According to rev-vdW-DF2, an ordered monolayer of the phosphonic acid C10H6F17O3P (R-PO(OH)2 → RPO3H* + ½ H2, R = 1H,1H,2H,2H-perfluorodecyl) on bare Ru(0001) surface (1-molecule cell, 2.27 molecules/nm²) (remark: not checked against measurements) has a ΔE$_{rxn}$ per molecule (vs uncoated surface + gas, negative if favourable) of -2.23 eV, a monolayer formation energy per unit area from the uncoated surface and the gas (negative if favourable) of -5.1 eV/nm² and a work function of the bare surface of 5.34 eV.

At the optB88-vdW on rev-vdW-DF2 geometries level, an ordered monolayer of the carboxylic acid C13H23F3O2 (R-COOH → RCOO* + H*, R = 12,12,12-trifluorododecyl, H* on a surface anion) on bare SnO$_{2}$(110) in the rutile structure (2-molecule cell, 4.66 molecules/nm²) (remark: not checked against measurements; sensitive to the slab's thickness; not every molecule is bonded to the surface; protons moved, so the layer isn't quite the equation's product) shows a ΔE$_{rxn}$ per molecule (vs uncoated surface + gas, negative if favourable) of -3.30 eV.

At the rev-vdW-DF2 level, an ordered monolayer of the thiol C11H25NS (R-SH → RS* + ½ H2, R = 11-aminoundecyl) on bare Ag(111) surface (2-molecule cell, 5.56 molecules/nm²) (remark: not checked against measurements; without the metal adatoms that real thiolates bind) shows a ΔE$_{rxn}$ per molecule (vs uncoated surface + gas, negative if favourable) of -1.64 eV and a monolayer formation energy per unit area from the uncoated surface and the gas (negative if favourable) of -9.1 eV/nm².

At the BEEF-vdW on rev-vdW-DF2 geometries level, an ordered monolayer of the phosphonic acid C12H24F3O3P (R-PO(OH)2 → RPO3H* + ½ H2, R = 12,12,12-trifluorododecyl) on bare Pt(111) surface (1-molecule cell, 3.75 molecules/nm²) (remark: not checked against measurements) shows a ΔE$_{rxn}$ per molecule (vs uncoated surface + gas, negative if favourable) of -1.24 eV and a work function of the bare surface of 5.92 eV.

According to optB88-vdW on rev-vdW-DF2 geometries, an ordered monolayer of the carboxylic acid C13H26O2 (R-COOH → RCOO* + H*, R = dodecyl, H* on a surface anion) on wurtzite ZnO, clean (10$\bar{1}$0) surface (3-molecule cell, 4.47 molecules/nm²) (remark: not checked against measurements) has a ΔE$_{rxn}$ per molecule (vs uncoated surface + gas, negative if favourable) of -3.42 eV.

According to r²SCAN+rVV10 on rev-vdW-DF2 geometries, an ordered monolayer of the carboxylic acid C13H26O2 (R-COOH → RCOO* + H*, R = dodecyl, H* on a surface anion) on bare α-Al2O3(1-102) (4.11 molecules per nm², 1 per cell) (remark: not checked against measurements) has a ΔE$_{rxn}$ per molecule (vs uncoated surface + gas, negative if favourable) of -4.19 eV.

At the optB88-vdW on rev-vdW-DF2 geometries level, an ordered monolayer of the phosphonic acid C11H25O3P (R-PO(OH)2 → RPO3H* + ½ H2, R = undecyl) on bare Ta(110) surface (1-molecule cell, 4.35 molecules/nm²) (remark: not checked against measurements) shows a ΔE$_{rxn}$ per molecule (vs uncoated surface + gas, negative if favourable) of -4.41 eV.

According to r²SCAN+rVV10 on rev-vdW-DF2 geometries, an ordered monolayer of the carboxylic acid C12H25NO2 (R-COOH → RCOO* + ½ H2, R = 11-aminoundecyl) on bare Ni(111) surface (2-molecule cell, 5.5 molecules/nm²) (remark: not checked against measurements) has a ΔE$_{rxn}$ per molecule (vs uncoated surface + gas, negative if favourable) of -2.15 eV and a work function of the bare surface of 5.02 eV.

According to r²SCAN+rVV10 on rev-vdW-DF2 geometries, an ordered monolayer of the phosphonic acid C6H7O3P (R-PO(OH)2 → RPO3H* + ½ H2, R = phenyl) on clean β-Mo$_{2}$N (001) surface (2-molecule cell, 3.69 molecules/nm²) (remark: not checked against measurements; r2SCAN+rVV10's magnetism here may be an artefact; the uncoated surface has a lower, rebuilt form; protons moved, so the layer isn't quite the equation's product) has a ΔE$_{rxn}$ per molecule (vs uncoated surface + gas, negative if favourable) of -3.88 eV.

According to BEEF-vdW on rev-vdW-DF2 geometries, an ordered monolayer of the phosphonic acid C4H11O3P (R-PO(OH)2 → RPO3H* + ½ H2, R = butyl) on bare Cu(110) (4.46 molecules per nm², 2 per cell) (remark: not checked against measurements; a thicker slab binds a little more weakly) has a ΔE$_{rxn}$ per molecule (vs uncoated surface + gas, negative if favourable) of -1.66 eV.

At the optB88-vdW on rev-vdW-DF2 geometries level, an ordered monolayer of the alcohol C8H18O (R-OH → RO* + H*, R = octyl, H* on a surface anion) on uncoated AlN(10$\bar{1}$0) substrate (1-molecule cell, 3.24 molecules/nm²) (remark: not checked against measurements) shows a ΔE$_{rxn}$ per molecule (vs uncoated surface + gas, negative if favourable) of -4.08 eV.

According to rev-vdW-DF2, an ordered monolayer of the phosphonic acid C4H11O3P (R-PO(OH)2 → RPO3* + H2, R = butyl) on bare Rh(111) surface (1-molecule cell, 4.02 molecules/nm²) (remark: not checked against measurements) has a ΔE$_{rxn}$ per molecule (vs uncoated surface + gas, negative if favourable) of -1.08 eV, a monolayer formation energy per unit area from the uncoated surface and the gas (negative if favourable) of -4.4 eV/nm² and a work function of the bare surface of 5.46 eV.

According to rev-vdW-DF2, an ordered monolayer of the alkene C14H28 (Ge-H* + R-CH=CH2 → Ge-CH2CH2R*, R = dodecyl) on H/Ge(111) (1 ML, on-top sites) (1-molecule cell, 3.61 molecules/nm²) (remark: not checked against measurements) has a ΔE$_{rxn}$ per molecule (vs uncoated surface + gas, negative if favourable) of -2.26 eV and a monolayer formation energy per unit area from the uncoated surface and the gas (negative if favourable) of -8.1 eV/nm².

At the r²SCAN+rVV10 on rev-vdW-DF2 geometries level, an ordered monolayer of the alkyne C8H6 (R-C≡CH → RCC* + ½ H2, R = phenyl) on bare NiAl(110) (4.33 molecules per nm², 2 per cell) (remark: not checked against measurements) shows a ΔE$_{rxn}$ per molecule (vs uncoated surface + gas, negative if favourable) of -1.71 eV and a work function of the bare surface of 4.87 eV.

According to rev-vdW-DF2, an ordered monolayer of the silanetriol C4H12O3Si (O-H* + R-Si(OH)3 → O-Si(OH)2R* + H2O, R = butyl) on hydroxylated m-HfO$_{2}$(001), 7.6 bridging OH groups per nm² (1-molecule cell, 3.79 molecules/nm²) (remark: not checked against measurements; the silanes aren't cross-linked) has a ΔE$_{rxn}$ per molecule (vs uncoated surface + gas, negative if favourable) of -1.29 eV and a monolayer formation energy per unit area from the uncoated surface and the gas (negative if favourable) of -4.9 eV/nm².

At the r²SCAN+rVV10 on rev-vdW-DF2 geometries level, an ordered monolayer of the sulfonic acid C4H10O3S (R-SO3H → RSO3* + H*, R = butyl, H* on a surface anion) on bare β-Ga2O3(010) (1.46 molecules per nm², 1 per cell) (remark: not checked against measurements; the uncoated surface has a lower, rebuilt form) shows a ΔE$_{rxn}$ per molecule (vs uncoated surface + gas, negative if favourable) of -4.12 eV.

According to optB88-vdW on rev-vdW-DF2 geometries, an ordered monolayer of the thiol C11H24OS (R-SH → RS* + H*, R = 11-hydroxyundecyl, H* on a surface anion) on uncoated GaN(10$\bar{1}$0) substrate (2-molecule cell, 4.06 molecules/nm²) (remark: not checked against measurements) has a ΔE$_{rxn}$ per molecule (vs uncoated surface + gas, negative if favourable) of -4.15 eV.

At the BEEF-vdW on rev-vdW-DF2 geometries level, an ordered monolayer of the sulfonic acid C6H6O3S (R-SO3H → RSO3* + H*, R = phenyl, H* on a surface anion) on bare tetragonal SrTiO3(001), SrO-ended (2-molecule cell, 2.2 molecules/nm²) (remark: not checked against measurements) shows a ΔE$_{rxn}$ per molecule (vs uncoated surface + gas, negative if favourable) of -3.08 eV.

At the rev-vdW-DF2 level, an ordered monolayer of the phosphonic acid C12H27O3P (R-PO(OH)2 → RPO3H* + H*, R = dodecyl, H* on a surface anion) on bare GeO$_{2}$(110) in the rutile structure (3-molecule cell, 4.2 molecules/nm²) (remark: not checked against measurements; sensitive to the slab's thickness; not every molecule is bonded to the surface; a proton has passed between the heads, so the equation gives their average form) shows a ΔE$_{rxn}$ per molecule (vs uncoated surface + gas, negative if favourable) of -3.26 eV and a monolayer formation energy per unit area from the uncoated surface and the gas (negative if favourable) of -13.7 eV/nm².

According to BEEF-vdW on rev-vdW-DF2 geometries, an ordered monolayer of the aminosilane C16H34F3NSi (O-H* + R-SiMe2(NMe2) → O-SiMe2R* + HNMe2, R = 12,12,12-trifluorododecyl) on 4H-SiC(0001), with one OH on each top Si atom (1-molecule cell, 2.04 molecules/nm²) (remark: not checked against measurements; on the hexagonally stacked one of this polytype's two terraces; the reference surface relaxed to a lower form) has a ΔE$_{rxn}$ per molecule (vs uncoated surface + gas, negative if favourable) of -0.84 eV.

At the r²SCAN+rVV10 on rev-vdW-DF2 geometries level, an ordered monolayer of the sulfonic acid C10H5F17O3S (R-SO3H → RSO3* + ½ H2, R = 1H,1H,2H,2H-perfluorodecyl) on bare Co(0001) surface (1-molecule cell, 3.17 molecules/nm²) (remark: not checked against measurements) shows a ΔE$_{rxn}$ per molecule (vs uncoated surface + gas, negative if favourable) of -2.36 eV and a work function of the bare surface of 5.11 eV.

According to optB88-vdW on rev-vdW-DF2 geometries, an ordered monolayer of the phosphonic acid C8H19O3P (R-PO(OH)2 → RPO3H* + H*, R = octyl, H* on a surface anion) on uncoated MgO(100) substrate (1-molecule cell, 3.79 molecules/nm²) (remark: not checked against measurements) has a ΔE$_{rxn}$ per molecule (vs uncoated surface + gas, negative if favourable) of -3.20 eV.

According to BEEF-vdW on rev-vdW-DF2 geometries, an ordered monolayer of the amine C8H19N (R-NH2 → RNH2*, R = octyl) on unpassivated (0001) face of hexagonal La$_{2}$O$_{3}$ (2-molecule cell, 3.74 molecules/nm²) (remark: not checked against measurements) has a ΔE$_{rxn}$ per molecule (vs uncoated surface + gas, negative if favourable) of -0.92 eV.

At the rev-vdW-DF2 level, an ordered monolayer of the phosphonic acid C10H6F17O3P (R-PO(OH)2 → RPO3H* + ½ H2, R = 1H,1H,2H,2H-perfluorodecyl) on bare Ir(111) (2.62 molecules per nm², 1 per cell) (remark: not checked against measurements; a thicker slab probably binds a little more strongly) shows a ΔE$_{rxn}$ per molecule (vs uncoated surface + gas, negative if favourable) of -1.65 eV and a monolayer formation energy per unit area from the uncoated surface and the gas (negative if favourable) of -4.3 eV/nm².

At the r²SCAN+rVV10 on rev-vdW-DF2 geometries level, an ordered monolayer of the thiol C2H6S (R-SH → RS* + ½ H2, R = ethyl) on uncoated RuAl(110) substrate (1-molecule cell, 3.99 molecules/nm²) (remark: not checked against measurements; r2SCAN+rVV10's magnetism here may be an artefact) shows a ΔE$_{rxn}$ per molecule (vs uncoated surface + gas, negative if favourable) of -2.39 eV and a work function of the bare surface of 4.81 eV.

According to BEEF-vdW on rev-vdW-DF2 geometries, an ordered monolayer of the thiol C12H10S (R-SH → RS* + ½ H2, R = biphenyl-4-yl) on bare Al(111) (4.15 molecules per nm², 2 per cell) (remark: not checked against measurements; a thicker slab binds a little more weakly) has a ΔE$_{rxn}$ per molecule (vs uncoated surface + gas, negative if favourable) of -1.31 eV.

At the optB88-vdW on rev-vdW-DF2 geometries level, an ordered monolayer of the carboxylic acid C9H18O2 (R-COOH → RCOO* + ½ H2, R = octyl) on bare WC(0001), ending in W (2-molecule cell, 3.9 molecules/nm²) (remark: not checked against measurements; a carboxylate has bent over, and binds through its carbon too) shows a ΔE$_{rxn}$ per molecule (vs uncoated surface + gas, negative if favourable) of -2.84 eV.

According to BEEF-vdW on rev-vdW-DF2 geometries, an ordered monolayer of the aminosilane C14H16F17NSi (O-H* + R-SiMe2(NMe2) → O-SiMe2R* + HNMe2, R = 1H,1H,2H,2H-perfluorodecyl) on hydroxylated m-ZrO$_{2}$($\bar{1}$11), 4.5 bridging OH groups per nm² (1-molecule cell, 2.25 molecules/nm²) (remark: not checked against measurements) has a ΔE$_{rxn}$ per molecule (vs uncoated surface + gas, negative if favourable) of -1.60 eV.

At the r²SCAN+rVV10 on rev-vdW-DF2 geometries level, an ordered monolayer of the thiol C7H8S (R-SH → RS* + ½ H2, R = benzyl) on uncoated TiN(100) substrate (1-molecule cell, 3.74 molecules/nm²) (remark: not checked against measurements) shows a ΔE$_{rxn}$ per molecule (vs uncoated surface + gas, negative if favourable) of -1.74 eV and a work function of the bare surface of 2.80 eV.